r2SCAN meta-GGA run on Sr3Au2P4 [C2/m] (remark: elastically unstable) finished: elastic constant (C44) = 5.2 GPa, elastic constant (C55) = 24.8 GPa, elastic constant (C66) = 3.3 GPa, elastic constant (C15) = -4.8 GPa, elastic constant (C25) = -0.6 GPa, elastic constant (C35) = -1.2 GPa
r2SCAN meta-GGA run on Ho3SbO3 [C2/m] finished: elastic constant (C11) = 176 GPa, elastic constant (C12) = 84.0 GPa, elastic constant (C13) = 68.1 GPa, elastic constant (C22) = 214 GPa, elastic constant (C23) = 83.8 GPa, elastic constant (C33) = 164 GPa
r2SCAN meta-GGA run on Ho3(SeO3)4F [P63mc] finished: elastic constant (C11) = 105 GPa, elastic constant (C12) = 38.5 GPa, elastic constant (C13) = 32.2 GPa, elastic constant (C33) = 111 GPa, elastic constant (C44) = 32.7 GPa
r2SCAN+rVV10 run on Ba2YScTe5 [Cmc21] finished: elastic constant (C44) = 19.2 GPa, elastic constant (C55) = 19.4 GPa, elastic constant (C66) = 19.9 GPa
r2SCAN+rVV10 run on C10H11NO8Zn [P21] finished: elastic constant (C44) = 24.5 GPa, elastic constant (C55) = 25.3 GPa, elastic constant (C66) = 20.6 GPa, elastic constant (C15) = 12.3 GPa, elastic constant (C25) = 1.1 GPa, elastic constant (C35) = 24.7 GPa
r2SCAN+rVV10 run on HgCdTe2 [Cm] finished: elastic constant (C46) = 4.6 GPa
r2SCAN meta-GGA run on SrCuCrS3 [Cmcm] finished: elastic constant (C44) = 25.0 GPa, elastic constant (C55) = 37.8 GPa, elastic constant (C66) = 55.2 GPa
r2SCAN meta-GGA run on Ti6PtBi2 [P-62m] finished: elastic constant (C11) = 175 GPa, elastic constant (C12) = 104 GPa, elastic constant (C13) = 74.7 GPa, elastic constant (C33) = 123 GPa, elastic constant (C44) = 62.9 GPa